Calculated properties

Compound	Space group	Case	Method	Remark	Net p spin on the atom (in its PAW sphere) [electrons]
sinoite (Si2N2O)	-	F–vacancy defect pair (F_O–Va_N), charge -1, spin 1/2, about C1 symmetry, nucleus: O with 2 Si at 1.63 to 1.64 Å, 4.39 Å from the atom with the most spin	HSE06 hybrid DFT	-	0.004
monoclinic Ga2O3	-	substitutional N on the O site, charge +2, spin 1/2, on the O site with 3 Ga at a mean 1.91 Å, about C1 symmetry, nucleus: N with 1 O at 1.35 Å and 2 Ga at 1.95 to 2.10 Å, part of the defect and with the most spin	HSE06 hybrid DFT	-	0.463
α-GaN	-	substitutional F on the N site, charge +1, spin 1/2, about Cs symmetry, nucleus: N with 4 Ga at 1.90 to 1.98 Å, 3.29 Å from the atom with the most spin	HSE06 hybrid DFT	this charge is never the stable one	0.007
alpha-quartz SiO2	No. 154	substitutional Fe on the Si site, charge -1, spin 5/2, about C2 symmetry, nucleus: O with 1 Si at 1.58 Å and 1 Fe at 1.84 Å, 1.84 Å from the atom with the most spin, mean of 2 alike	HSE06 hybrid DFT	-	0.123
sapphire (Al2O3)	-	C–vacancy defect pair (C_Al–Va_Al), charge 0, spin 1, about C1 symmetry, nucleus: O with 4 Al at 1.86 to 2.04 Å, 6.26 Å from the atom with the most spin	HSE06 hybrid DFT	the ground state is unsure	0.111
h-BN	No. 194	substitutional O on the N site, at the measured lattice, charge 0, spin 1/2, about Cs symmetry, nucleus: N with 3 B at 1.44 Å, 3.16 Å from the atom with the most spin	HSE06 hybrid DFT	-	0.016
beta-Si3N4	-	substitutional B on the Si site, charge 0, spin 1/2, about Cs symmetry, nucleus: N with 1 B at 1.74 Å and 2 Si at 1.81 Å, with the most spin	HSE06 hybrid DFT	-	0.499
monoclinic HfO2	No. 14	Al–N defect pair (Al_Hf–N_O), charge -1, spin 1/2, on the O site with 3 Hf at a mean 2.08 Å, about C1 symmetry, nucleus: O with 1 Al at 1.85 Å and 2 Hf at 2.02 to 2.12 Å, 2.73 Å from the atom with the most spin	HSE06 hybrid DFT	this charge is never the stable one	0.012